Computed values

Crystal	Space group	Functional	Result
orthorhombic lanthanum cadmium arsenide (LaCd3As3)	Ama2	r2SCAN, harmonic	softest optical mode frequency at the Γ point (r2SCAN, negative for an unstable mode) -9 cm⁻¹; highest zone-centre mode frequency from r²SCAN, neglecting LO–TO splitting 226 cm⁻¹; lowest cell-doubling phonon frequency (r2SCAN, negative if imaginary) -8 cm⁻¹; most negative vibrational frequency with the r2SCAN meta-GGA (0 if all frequencies are real) -9 cm⁻¹; maximum phonon frequency (r2SCAN) 239 cm⁻¹
rhombohedral AlCdSbTe	R3m	r2SCAN+rVV10, harmonic	softest optical mode frequency at the Γ point (r2SCAN, negative for an unstable mode) 37 cm⁻¹; highest zone-centre mode frequency from r²SCAN, neglecting LO–TO splitting 305 cm⁻¹; lowest cell-doubling phonon frequency (r2SCAN, negative if imaginary) 27 cm⁻¹; most negative vibrational frequency with the r2SCAN meta-GGA (0 if all frequencies are real) 0 cm⁻¹; maximum phonon frequency (r2SCAN) 322 cm⁻¹; mean phonon wavenumber at the r²SCAN level 149 cm⁻¹
orthorhombic lithium calcium nitride (LiCaN)	Pnma	r2SCAN, harmonic	softest optical mode frequency at the Γ point (r2SCAN, negative for an unstable mode) 131 cm⁻¹; highest zone-centre mode frequency from r²SCAN, neglecting LO–TO splitting 627 cm⁻¹; lowest cell-doubling phonon frequency (r2SCAN, negative if imaginary) 79 cm⁻¹; most negative vibrational frequency with the r2SCAN meta-GGA (0 if all frequencies are real) 0 cm⁻¹; maximum phonon frequency (r2SCAN) 640 cm⁻¹; mean phonon wavenumber at the r²SCAN level 339 cm⁻¹
hexagonal Mn-Fe-Ga compound MnFeGa	P63/mmc	r2SCAN, harmonic	softest optical mode frequency at the Γ point (r2SCAN, negative for an unstable mode) 105 cm⁻¹; highest zone-centre mode frequency from r²SCAN, neglecting LO–TO splitting 316 cm⁻¹; lowest cell-doubling phonon frequency (r2SCAN, negative if imaginary) 84 cm⁻¹; most negative vibrational frequency with the r2SCAN meta-GGA (0 if all frequencies are real) 0 cm⁻¹; maximum phonon frequency (r2SCAN) 321 cm⁻¹; mean phonon wavenumber at the r²SCAN level 187 cm⁻¹
tetragonal titanium telluride (TiTe4)	P4/mcc	r2SCAN+rVV10, harmonic	softest optical mode frequency at the Γ point (r2SCAN, negative for an unstable mode) 62 cm⁻¹; highest zone-centre mode frequency from r²SCAN, neglecting LO–TO splitting 251 cm⁻¹; lowest cell-doubling phonon frequency (r2SCAN, negative if imaginary) 25 cm⁻¹; most negative vibrational frequency with the r2SCAN meta-GGA (0 if all frequencies are real) 0 cm⁻¹; maximum phonon frequency (r2SCAN) 259 cm⁻¹; mean phonon wavenumber at the r²SCAN level 123 cm⁻¹
orthorhombic potassium silver tantalum selenide (KAg2TaSe4)	Ama2	r2SCAN+rVV10, harmonic	softest optical mode frequency at the Γ point (r2SCAN, negative for an unstable mode) 12 cm⁻¹; highest zone-centre mode frequency from r²SCAN, neglecting LO–TO splitting 279 cm⁻¹; lowest cell-doubling phonon frequency (r2SCAN, negative if imaginary) -24 cm⁻¹; most negative vibrational frequency with the r2SCAN meta-GGA (0 if all frequencies are real) -24 cm⁻¹; maximum phonon frequency (r2SCAN) 284 cm⁻¹
rhombohedral titanium platinum carbide (Ti3PtC)	R-3c	r2SCAN, harmonic	softest optical mode frequency at the Γ point (r2SCAN, negative for an unstable mode) 18 cm⁻¹; highest zone-centre mode frequency from r²SCAN, neglecting LO–TO splitting 639 cm⁻¹; lowest cell-doubling phonon frequency (r2SCAN, negative if imaginary) 78 cm⁻¹; most negative vibrational frequency with the r2SCAN meta-GGA (0 if all frequencies are real) 0 cm⁻¹; maximum phonon frequency (r2SCAN) 649 cm⁻¹; mean phonon wavenumber at the r²SCAN level 286 cm⁻¹
cubic Ag-Cd compound AgCd	Pm-3m	r2SCAN, harmonic	softest optical mode frequency at the Γ point (r2SCAN, negative for an unstable mode) 128 cm⁻¹; highest zone-centre mode frequency from r²SCAN, neglecting LO–TO splitting 128 cm⁻¹; lowest cell-doubling phonon frequency (r2SCAN, negative if imaginary) -13 cm⁻¹; most negative vibrational frequency with the r2SCAN meta-GGA (0 if all frequencies are real) -13 cm⁻¹; maximum phonon frequency (r2SCAN) 152 cm⁻¹
orthorhombic Zr-Co-Ni compound Zr2Co3Ni4	Fmmm	r2SCAN, harmonic	softest optical mode frequency at the Γ point (r2SCAN, negative for an unstable mode) 64 cm⁻¹; highest zone-centre mode frequency from r²SCAN, neglecting LO–TO splitting 377 cm⁻¹; lowest cell-doubling phonon frequency (r2SCAN, negative if imaginary) -45 cm⁻¹; most negative vibrational frequency with the r2SCAN meta-GGA (0 if all frequencies are real) -45 cm⁻¹; maximum phonon frequency (r2SCAN) 377 cm⁻¹
tetragonal thorium copper germanide (ThCu2Ge2)	I4/mmm	r2SCAN, harmonic	softest optical mode frequency at the Γ point (r2SCAN, negative for an unstable mode) -47 cm⁻¹; highest zone-centre mode frequency from r²SCAN, neglecting LO–TO splitting 247 cm⁻¹; lowest cell-doubling phonon frequency (r2SCAN, negative if imaginary) 15 cm⁻¹; most negative vibrational frequency with the r2SCAN meta-GGA (0 if all frequencies are real) -47 cm⁻¹; maximum phonon frequency (r2SCAN) 251 cm⁻¹
tetragonal barium niobium oxide (Ba4Nb3O10)	I4/mmm	r2SCAN, harmonic	softest optical mode frequency at the Γ point (r2SCAN, negative for an unstable mode) 57 cm⁻¹; highest zone-centre mode frequency from r²SCAN, neglecting LO–TO splitting 549 cm⁻¹; lowest cell-doubling phonon frequency (r2SCAN, negative if imaginary) 28 cm⁻¹; most negative vibrational frequency with the r2SCAN meta-GGA (0 if all frequencies are real) 0 cm⁻¹; maximum phonon frequency (r2SCAN) 659 cm⁻¹; mean phonon wavenumber at the r²SCAN level 290 cm⁻¹
hexagonal Lu-Ag-Pb compound LuAgPb	P-62m	r2SCAN, harmonic	softest optical mode frequency at the Γ point (r2SCAN, negative for an unstable mode) 12 cm⁻¹; highest zone-centre mode frequency from r²SCAN, neglecting LO–TO splitting 142 cm⁻¹; lowest cell-doubling phonon frequency (r2SCAN, negative if imaginary) -14 cm⁻¹; most negative vibrational frequency with the r2SCAN meta-GGA (0 if all frequencies are real) -14 cm⁻¹; maximum phonon frequency (r2SCAN) 160 cm⁻¹